First-principles data

| Crystal | Symmetry | System | Theory | Remark | Result |
|---|---|---|---|---|---|
| orthorhombic SrAu₂SiSe₄(100) slab | I222 | 16.4 Å slab | r2SCAN+D4 | - | ionization energy 5.24 eV |
| Co2Pd2Ni | I4mm | (110) surface, 5.5 Å film | HSE06 | doubtful: it includes the strain energy of another functional's geometry | surface energy 1.34 J/m² |
| monoclinic Zr₅SnSb₂ | C2/c | indium on the tin site, substituted fraction x = 1/4 | AM05 | doubtful: it includes the strain energy of another functional's geometry | substitution energy 0.46 eV |
| Ta2Se | P4/nmm | Ca substituting for Ta (13-fold site), 1 in 16 | rVV10 | - | substitution energy -0.61 eV |
| chalcopyrite copper aluminium disulphide | - | germanium on the copper site, substituted fraction x = 1/10 | r2SCAN+D3(BJ)-ATM | - | substitution energy 3.55 eV |
| cubic ZrCoNiZn | F4̄3m | - | r2SCAN+rVV10 | - | density of states within about 0.4 eV of the Fermi level 0.700 states/eV per atom |
| orthorhombic MnNiCo₆B₄ | Amm2 | - | r2SCAN | - | magnetic moment 0.92 μB per atom |
| orthorhombic ordered In₀.₃₇₅Ga₀.₆₂₅P | Amm2 | neutral gallium vacancy (site 2 of 3), supercell of 32 atoms | AM05 | - | computed widest gap near the Fermi level 1.043 eV; computed gap between filled and empty levels 0.000 eV |
| Pd4Ag3Te | I4/mmm | neutral Ag-on-Pd antisite, 32-atom cell | r2SCAN | - | mean outward shift of the defect site's first shell of neighbours 0.023 Å; largest shift of a host atom 0.113 Å |
| orthorhombic Rb₂GeClBr₃(100) slab | Immm | 7.8 Å slab | r2SCAN | - | electron affinity 3.10 eV |
| Ga6Al2NP7 | Pm | - | HSE06 | - | computed widest gap near the Fermi level 1.552 eV; computed gap between filled and empty levels 1.552 eV |
| tetragonal FeGa₃ (iron trigallide) | P4₂/mnm | rhodium on the gallium site (2-fold site), substituted fraction x = 1/24 | LDA | doubtful: it includes the strain energy of another functional's geometry | substitution energy 1.56 eV |
| tetragonal Co₂ZrSi₂ | I4/mmm | magnesium on the cobalt site, substituted fraction x = 1/10 | HSE06 | - | density of states within about 0.4 eV of the Fermi level 0.326 states/eV per atom |
| rhombohedral Na₂InBiI₆ | R3 | arsenic on the bismuth site, substituted fraction x = 1/4 | LDA | doubtful: it includes the strain energy of another functional's geometry | substitution energy 1.08 eV |
| Ta5Au | Cmmm | (100) surface, 6.9 Å film | r2SCAN | - | computed band gap 0.00 eV |
| tetragonal SrCa₂Al | P4mm | - | SevenNet-0 (machine-learned potential) | - | lowest optical phonon at the zone centre (negative if imaginary) 63.23 cm⁻¹ |
| tetragonal NbMo₂(110) slab | I4/mmm | 9.0 Å slab | r2SCAN | - | work function 4.42 eV |
| orthorhombic BaIn(001) slab | Cmcm | 11.0 Å slab | LDA | doubtful: it includes the strain energy of another functional's geometry | surface energy 0.68 J/m² |
| SnPtTeS3 | P1 | - | HSE06 | - | median energy of the optical transitions 3.267 eV |
| monoclinic ordered Cd₀.₁₂₅Zn₀.₈₇₅S | Pm | phosphorus on the sulfur site (site 6 of 8), substituted fraction x = 1/16 | r2SCAN | - | lattice constant a 6.627 Å; lattice constant b 3.845 Å; lattice constant c 12.72 Å; mean distance from the doped site to its 4 nearest neighbours 2.356 Å; change in volume per atom -0.009 % |
| hexagonal LaYNi₄Sn₂ | P6̄m2 | - | r2SCAN | - | density of states within about 0.4 eV of the Fermi level 0.688 states/eV per atom |
| monoclinic Nb₅VMo₆Si₄ | C2 | - | r2SCAN+D3(BJ) | - | volume 15.0 Å³ per atom |
| tetragonal RuNi₄Ga₅(110) slab | P4/mmm | 6.2 Å slab | PBEsol | - | density of states within about 0.2 eV of the Fermi level 0.594 states/eV per atom |
| trigonal SrAg₂Te₂ | P3̄m1 | - | PBEsol | - | computed band gap 0.82 eV |